Computed values

According to DFT (r2SCAN), Rh$_4$Cr$_3$Mo(1 0 0) surface (I4/mmm) (9.3 Å thin film) (remark: not the ground state; doubtful) has a mean density of states in a window of roughly ±0.2 eV centred on E$_F$ of 1.021 states/eV per atom, a spin polarization near E$_F$ of 26.55 % and a highest spin moment of any atom of 3.586 μ_B. At the hybrid DFT (HSE06) level, NiTbSb$_2$(1 0 0) surface (P4/nmm) (8.6 Å thin film) shows a mean density of states in a window of roughly ±0.2 eV centred on E$_F$ of 0.346 states/eV per atom, a spin polarization near E$_F$ of 27.55 % and a highest spin moment of any atom of 6.056 μ_B. At the hybrid DFT (HSE06) level, Sn$_2$Ir$_3$Ti$_2$(11$\bar{2}$0) surface (R3m) (8.8 Å thin film) shows a mean density of states in a window of roughly ±0.2 eV centred on E$_F$ of 0.232 states/eV per atom. According to BEEF-vdW, Zn$_3$AuPt$_2$(1 1 0) surface (P4/mmm) (8.0 Å thin film) (remark: doubtful) has a mean density of states in a window of roughly ±0.2 eV centred on E$_F$ of 0.344 states/eV per atom. At the DFT (r2SCAN) level, Cu$_4$Ti$_3$Si$_2$(10$\bar{1}$0) surface (P$\bar{6}$2m) (20.9 Å thin film) shows a mean density of states in a window of roughly ±0.2 eV centred on E$_F$ of 0.505 states/eV per atom. According to DFT (PBEsol), Ru$_6$ZrHf$_5$(0 1 0) surface (Cmmm) (6.8 Å thin film) (remark: doubtful) has a mean density of states in a window of roughly ±0.2 eV centred on E$_F$ of 0.735 states/eV per atom. According to hybrid DFT (HSE06), the (11-20) surface of PtPdNi2 (R-3m) (4.0 Å film) has a mean density of states in a window of roughly ±0.2 eV centred on E$_F$ of 0.275 states/eV per atom and a spin polarization near E$_F$ of -8.02 %. According to HSE03, a slab cut parallel to the (10$\bar{1}$0) plane of SnFe$_3$ (slab thickness of about 9 Å) has a mean density of states in a window of roughly ±0.2 eV centred on E$_F$ of 0.322 states/eV per atom, a spin polarization near E$_F$ of -34.52 % and a highest spin moment of any atom of 3.039 μ_B. At the vdW-DF level, Sn$_6$MgBa$_2$(11$\bar{2}$0) surface (P$\bar{3}$m1) (10.4 Å thin film) shows a mean density of states in a window of roughly ±0.2 eV centred on E$_F$ of 0.446 states/eV per atom. At the AM05 level, CuNiSr$_2$P$_2$(11$\bar{2}$0) surface (P$\bar{6}$m2) (5.9 Å thin film) shows a mean density of states in a window of roughly ±0.2 eV centred on E$_F$ of 0.680 states/eV per atom. According to HSEsol, Sn$_2$CuSr(0 0 1) surface (Cmcm) (6.8 Å thin film) (remark: doubtful) has a mean density of states in a window of roughly ±0.2 eV centred on E$_F$ of 0.469 states/eV per atom. According to DFT (PBEsol), AlRu$_3$Sc$_2$ (Cmmm) has a mean density of states in a window of roughly ±0.2 eV centred on E$_F$ of 0.850 states/eV per atom. According to MGGAC, HfPdAgIn (F-43m) has a mean density of states in a window of roughly ±0.2 eV centred on E$_F$ of 0.362 states/eV per atom and a mean Fermi velocity ⟨v$_F$⟩ of 5.430 10⁵ m/s. According to hybrid DFT (HSE06), the (101) surface of LaTi2Ga4 (I4/mmm) (12.7 Å film) has a mean density of states in a window of roughly ±0.2 eV centred on E$_F$ of 0.583 states/eV per atom. According to r²SCAN+D3(BJ)-ATM, the (110) surface of LaO (I-43m) (10.5 Å film) has a mean density of states in a window of roughly ±0.2 eV centred on E$_F$ of 0.661 states/eV per atom. According to HSE03, the (101) surface of TaIr2 (I41/amd) (7.7 Å film) has a mean density of states in a window of roughly ±0.2 eV centred on E$_F$ of 0.550 states/eV per atom. According to DFT (r2SCAN), a sheet of MoReS3Te (Pm) (3 layers) (remark: doubtful: the cells may differ in a second way, such as a distortion that only some of them made, so their differences needn't come from the stated change) has a mean density of states in a window of roughly ±0.2 eV centred on E$_F$ of 0.592 states/eV per atom. According to DFT (r2SCAN), In$_3$Te(1 1 0) surface (P4/mmm) (5.6 Å thin film) has a mean density of states in a window of roughly ±0.2 eV centred on E$_F$ of 0.482 states/eV per atom. According to DFT (r2SCAN), AlPt$_5$(1 1 0) surface (C2/m) (10.9 Å thin film) has a mean density of states in a window of roughly ±0.2 eV centred on E$_F$ of 0.904 states/eV per atom. At the PBEsol+SOC level, Ta$_2$Ti (I4/mmm) shows a mean density of states in a window of roughly ±0.2 eV centred on E$_F$ of 1.793 states/eV per atom and a mean Fermi velocity ⟨v$_F$⟩ of 3.177 10⁵ m/s. According to DFT (LDA), AlInBSb$_3$ (Cm) has a mean density of states in a window of roughly ±0.2 eV centred on E$_F$ of 0.033 states/eV per atom. At the hybrid DFT (HSE06) level, Au$_3$BaGe (I4mm) shows a mean density of states in a window of roughly ±0.2 eV centred on E$_F$ of 0.367 states/eV per atom. At the DFT (r2SCAN) level, Pd$_2$Co(1 0 0) surface (C2/m) (9.7 Å thin film) shows a mean density of states in a window of roughly ±0.2 eV centred on E$_F$ of 0.796 states/eV per atom, a spin polarization near E$_F$ of -67.46 % and a highest spin moment of any atom of 2.272 μ_B. According to DFT (r2SCAN), Ni$_2$PdFe$_2$Mn(1 1 0) surface (P4/mmm) (5.5 Å thin film) has a mean density of states in a window of roughly ±0.2 eV centred on E$_F$ of 0.627 states/eV per atom, a spin polarization near E$_F$ of -56.63 % and a highest spin moment of any atom of 4.139 μ_B.